We ran CCSD(T)//ωB97X-D3(BJ) on e + AlCl(NH2)2 → NH2 + AlCl(NH2)+ + 2e (dissociative ionization, gas phase) (remark: not checked against measurements) and found that its thermochemical threshold energy at 0 K is 11.89 eV.

When a free pair of neutral neon and indium atoms (lowest-lying state found, measured from the free-atom dissociation limit) is calculated with scalar-relativistic LDA (remark: not checked against measurements), the interaction energy (1.8 Å apart) is 2.371 eV, the interaction energy (2 Å apart) is 1.004 eV, the interaction energy (2.2 Å apart) is 0.399 eV, the interaction energy (2.4 Å apart) is 0.128 eV, the interaction energy (2.6 Å apart) is 0.011 eV and the interaction energy (2.8 Å apart) is -0.034 eV.

When an O atom (bonded to 2 In, 1 Ga and 1 Zn; 3.38 Å from the defect) at an O vacancy holding one H (charge -1; as H on metal; the missing O was bonded to 2 In and 2 Zn; nearest metals In at 2.2 Å, In at 2.2 Å, Zn at 2.5 Å, Zn at 2.9 Å and Zn at 3.0 Å) in amorphous In-Ga-Zn oxide (In:Ga:Zn = 2:1:2) is calculated with r²SCAN (remark: such values missed their lab check; a learned potential made the glass; it may ionize in a larger cell; metals trap two of the electrons, and in HSE06 such forms are almost never as stable as charge +1; includes a lasting rearrangement of the glass), the quadrupole coupling C_Q of ¹⁷O is 1.40 MHz and the field-gradient asymmetry η is 0.88.

When the gas-phase dissociation NEtMe → NEt + CH3 (parent molecule: ethylmethylaminyl radical) is calculated with B2GP-PLYP-D3(BJ)//ωB97X-D3(BJ) (remark: not checked against measurements), the bond dissociation energy at 0 K is 3.04 eV.

We ran r²SCAN on rhombohedral alumina (R-3c) (α-Al2O3 structure type, shear plane (11-20), shear direction [1-100], other σ_ij = 0) and found that its lowest phonon frequency (over a small supercell's wavevectors without the translations, negative if imaginary, at 10.5% shear strain) is 6.01 THz and its lowest phonon frequency (over a small supercell's wavevectors without the translations, negative if imaginary, at 14% shear strain) is 5.32 THz.

We ran r²SCAN on F-43m InP containing 3.1×10²⁰ cm⁻³ of S_P defects (1.56% of P sites) (ordered neutral dopants, r2SCAN+rVV10 lattice parameters of the pristine host, spin-orbit coupling neglected) (remark: not checked against measurements; the Fermi level is uncertain; the sampled k-points may miss some valleys) and found that its Fermi level above the conduction band edge is 0.847 eV.

When C on O's site next to P on Si's site in alpha-quartz SiO2 (P3221) (charge 0, spin 1/2, about C1 symmetry, nucleus: O with 1 P at 1.58 Å and 1 Si at 1.65 Å, 2.64 Å from the atom with the most spin) is calculated with HSE, the net p spin on the atom (in its PAW sphere) is 0.022 electrons.

When an O vacancy near the interface of Al2O3 on cation-terminated In0.5Ga0.5As(001) (2.0 Å into the amorphous Al2O3 from interface 1, the upper cation-terminated (001) face of In0.5Ga0.5As against Al2O3, total charge +1, reaction: H in the O vacancy → the vacancy + H on a nearby anion) is calculated with HSE (remark: one path at one site in one model; the products have a lower arrangement; not checked against measurements), the reverse barrier is 0.28 eV.

When ZnEt2 adsorbed on bare InP(110) (coverage 0.68 per nm², intact) is calculated with rev-vdW-DF2//r2SCAN+rVV10 (remark: the same calculation in r2SCAN+rVV10 missed its lab check), the adsorption energy (negative if bound) is -0.81 eV.

When tricarbonyl(trimethylenemethane)ruthenium adsorbed on a full inhibitor layer of CF3COOH (bound by CF3COOH → C2O2F3* + ½ H2; 6.1 per nm²) on clean (111) surface of copper (slab cell with a surface area of 1.48 nm²) is calculated with r2SCAN+rVV10 (remark: not checked against measurements), the molecular adsorption energy (negative if bound) is -0.34 eV.

When monolayer penta-PdSe2 (free-standing) containing H_Se is calculated with HSE (remark: such sites, shapes and spins missed their lab check), the net spin moment (charge +1) is 0.0 μB, the distance from the H atom to its nearest neighbour, Se (charge +1) is 1.47 Å, the Bader charge of the H atom (charge +1) is -0.05 e, the net spin moment (charge 0) is 1 μB, the distance from the H atom to its nearest neighbour, Se (charge 0) is 1.47 Å and the height of the H atom above the sheet's outer atomic plane (charge 0) is 0.93 Å.

When the gas-phase ion-pair dissociation e⁻ + C2F2 → C2F⁺ + F⁻ + e⁻ (parent molecule: difluoroacetylene) is calculated with CCSD(T)//ωB97X-D3(BJ) (remark: not checked against measurements), the thermochemical threshold energy at 0 K is 13.21 eV.

When gaseous ZnHCl (name: chlorohydridozinc) is calculated with binary-encounter-Bethe (BEB) theory on Hartree-Fock orbitals with an ωB97M-V threshold (remark: not checked against measurements), the total electron-impact ionization cross section at 12 eV is 0.0924 Å², the total electron-impact ionization cross section at 15 eV is 1.09 Å², the total electron-impact ionization cross section at 20 eV is 2.69 Å², the total electron-impact ionization cross section at 30 eV is 4.67 Å², the total electron-impact ionization cross section at 50 eV is 6.24 Å² and the total electron-impact ionization cross section at 70 eV is 6.54 Å².

When an In atom (bonded to 6 O at 2.06 to 2.33 Å) (the higher in coupling of 2 such) in a-InGaZnO (In:Ga:Zn = 4:1:1) (pristine, quenched model 4) is calculated with HSE06 on r2SCAN geometries (remark: such values missed their lab check, which had only other elements; a learned potential made the glass), the quadrupole coupling C_Q of ¹¹⁵In is 112 MHz.

When RuAl(110) slab, initially bare, with Cl surface coverage of 4.0 atoms per square nanometre (A = 1.00 nm² per surface cell) is calculated with r2SCAN+rVV10 (remark: r2SCAN+rVV10's magnetism here may be an artefact; this method missed its lab check on level shifts), the work function is 5.02 eV and the change in work function from the unmodified surface is 0.19 eV.

We ran PBEsol + Kubo-Greenwood on randomly placed Rh atoms on Si sites in RhSi (Pnma) (3.0 per 100 lattice sites, or 6% of the Si sites, atoms at rest, averaged over directions) (remark: not checked against measurements; the host has few or slow carriers, so it may be off severalfold; a cell changed shape, which a film might not allow) and found that its residual resistivity is 223 μΩ cm and its residual resistivity per defect concentration is 74 μΩ cm per % of sites.

We ran scalar-relativistic r2SCAN on a free pair of neutral selenium and indium atoms (lowest-lying state found, measured from the free-atom dissociation limit) (remark: not checked against measurements) and found that its interaction energy (0.3 Å apart) is 10033.5 eV, its interaction energy (0.35 Å apart) is 6778.0 eV, its interaction energy (0.45 Å apart) is 3387.2 eV, its interaction energy (0.5 Å apart) is 2427.4 eV, its interaction energy (0.6 Å apart) is 1355.0 eV and its interaction energy (0.7 Å apart) is 812.9 eV.

We ran LAK on r2SCAN geometries on a Ga atom (bonded to 4 O; 2.66 Å from the defect) at an O vacancy holding two H (charge 0; as two H on metals; the missing O was bonded to 2 In and 1 Zn; nearest metals In at 2.0 Å, In at 2.1 Å, Zn at 2.2 Å, Ga at 2.9 Å and Zn at 3.3 Å) in amorphous InGaZnO4 (cooled at 3 K/ps) (remark: such values missed their lab check; a learned potential made the glass) and found that its quadrupole coupling C_Q of ⁷¹Ga is 21.0 MHz.

When a surface Rh atom (bonded to 9 Rh, and to Nb of the adsorbate; 0.1 Å above the adsorbate-free surface's top heavy atom) beside reacted NbCl5 (split into Cl4Nb (on Rh) and Cl (on Rh)) on pristine rhodium (111) substrate (adsorbed at a surface density of 1.01 × 10¹⁴ per cm²) is calculated with r2SCAN on r2SCAN+rVV10 geometries (remark: other products may be lower), the Bader charge of Rh (ground state) is -0.26 e and the Bader charge of Rh (with the core hole, counting its charge) is -0.33 e.

We ran scalar-relativistic CCSD(T) on a free pair of neutral silicon and iridium atoms (lowest-energy state found, zero impact parameter, as a function of c.m. collision energy) (remark: not checked against measurements) and found that its distance of closest approach (at 1000 eV) is 0.571 Å.

When surface decomposition of Al(C2H5)I2* to Al(C2H5)I* + I* on the Al termination of Al3Ti(110) is calculated with rev-vdW-DF2 (remark: this method puts whole depositions too far uphill), the reaction energy (each species adsorbed separately) is 0.03 eV.

When an isolated pair of neutral Kr and Sb atoms (lowest electronic state found, relative to the separate atoms) is calculated with scalar-relativistic Hartree-Fock (remark: not checked against measurements), the interaction energy (3.5 Å apart) is 0.227 eV and the interaction energy (3.75 Å apart) is 0.118 eV.

When vacancy-compensated Ba-doped Pca2₁ Hf0.75Zr0.25O2, Ba on 3.12% of cation sites and vacancies on 1.56% of O sites (fully relaxed (zero stress), one Hf23Zr8BaO63 SQS realization, single ferroelectric domain, Voigt axes 1 ∥ long lattice vector and 3 ∥ P counted from fluorite) is calculated with DFT-LDA (remark: not checked against measurements), the elastic constant C44 is 91 GPa, the elastic constant C55 is 92 GPa and the elastic constant C66 is 126 GPa.

We ran r²SCAN on an extra Ir atom in fluorosilicate glass (SiOF) with 7% F (net charge +3, mean of per-cell minimum-energy sites) (remark: the glass is a bond-switching model) and found that its Bader charge of Ir is 1.50 e and its net spin moment is 0 μB.